Simulation summary

- HfTi₂O₆ (space group P3̄m1): DFT-PBEsol calculated minimum direct band gap 1.708 eV